DFT results

[PET-MAD-S 1.6 (machine-learned potential)] CdHgS2 in P4/mmm: elastic tensor component C44 = 30.20 GPa
[DFT-PBEsol] Mn3Ru3In2C2 in P-4m2: magnetic moment = 0.59 μB per atom
[DFT-HSE06] In2PAs in P-4m2, No. 115: computed smallest direct gap = 0.659 eV
[MACE-MPA-0+D3(BJ) (machine-learned potential)] Ti3SrBa2O9 in Amm2, No. 38, ε_biax = +1.2% in the (001) plane: mean atomic volume = 13.0 Å^3/atom
[DFT-PBE] Sc2InN3 in P-3m1, No. 164: ΔEf = -1.15 eV per atom
[HSE06@PBE] orthorhombic zinc germanium nitride in Pna2_1, No. 33, ε_biax = -2.4% in the (010) plane: computed smallest direct gap = 3.203 eV; vs measured: ZnGeN2 (Pna21): band gap 3.4 eV (vapor-liquid-solid grown, photoluminescence)
[DFT-PBEsol] NiCo2Si6 in I4/mmm, No. 139, ε_biax = -2.4% in the (001) plane: mean density of states in a window of roughly ±0.2 eV centred on EF = 0.247 states/eV per atom, energy relative to the unstrained structure = 10.93 meV per atom, mean in-plane stress σ∥ (positive = tensile) = -5.914 GPa
[SevenNet-l3i5 (machine-learned potential)] NbTa2N3 in R32, No. 155, ε_biax = +0.8% in the (10-10) plane: lowest zone-center optical phonon frequency (negative if imaginary) = 146.7 cm^-1
[SevenNet-l3i5 (machine-learned potential)] V2Ti2HfN5 in Immm, No. 71: mean atomic volume = 9.9 Å^3/atom
[DFT-PBEsol] tetragonal molybdenum dioxide: magnetic moment = 0.63 μB per atom
[PET-OMAD-S (machine-learned potential)] HgBa in Pm-3m, No. 221: mean atomic volume = 34.4 Å^3/atom
[DFT-PBE] Sn3GeTe3Se in R3m, -1% biaxial strain in the (0001) plane: energy relative to the unstrained structure = 1.023 meV per atom, mean in-plane stress σ∥ (positive = tensile) = -0.483 GPa
[DFT-PBEsol] LiAlF4 in P-43m: volumetric mass density = 2.578 g cm⁻³, avg. NN distance rNN = 1.728 Å, a-axis lattice constant = 4.137 Å, mean bond length between the Al site and its 4 nearest neighbours = 1.696 Å
[PET-OMat-S (machine-learned potential)] NiSbTe4 in P2/m, No. 10: lowest zone-center optical phonon frequency (negative if imaginary) = 30.43 cm^-1
[optB88-vdW] ReSSe in R3m, No. 160: ΔEf = -0.27 eV per atom
[DFT (LDA)] Cd5S4Te in I4/m, No. 87 (remark: doubtful): mean density of states in a window of roughly ±0.2 eV centred on EF = 0.166 states/eV per atom
[PET-MAD-S 1.6+D3(BJ) (machine-learned potential)] Mg2SO in P4/mmm, No. 123, ε_biax = +0.5% in the (001) plane: mean atomic volume = 13.7 Å^3/atom
[DFT-HSE06] ReVMo2S8 in P-6m2, No. 187, ε_biax = +2% in the (0001) plane: computed VBM–CBM gap = 0.00 eV
[DFT-r2SCAN] SnSi2 in I-4m2, No. 119, (110) in-plane biaxial strain of +1.6%, no out-of-plane cell relaxation: energy relative to the unstrained structure = 6.439 meV per atom, mean in-plane stress σ∥ (positive = tensile) = 2.538 GPa
[DFT (LDA)] 8H-silicon carbide, +1.6% uniaxial strain parallel to [1-100]: reciprocal of the direction-averaged inverse hole effective mass = 0.580 m0; vs measured: unstrained SiC (alpha, wurtzite, P63mc): hole mass 1 m_e (300 K)
[SevenNet-0 (machine-learned potential)] GeSiN2O in P1, No. 1, ordered, space group P1, 52% unlike pairs: ΔEf = -1.11 eV per atom
[DFT-PBEsol] GaIn4P3Sb2 in R3m, No. 160: mean atomic volume = 27.8 Å^3/atom
[DFT (LDA)] NbTaCrC3 in I4mm, No. 107: mean atomic volume = 10.1 Å^3/atom
[DFT-PBE] Ga3In4BN8 in Pm, No. 6: a-axis lattice constant = 5.797 Å, cell length b = 3.337 Å, cell length c = 10.77 Å, volumetric mass density = 6.307 g cm⁻³, avg. NN distance rNN = 1.918 Å, angle between the a and c axes of the conventional cell = 91.10 deg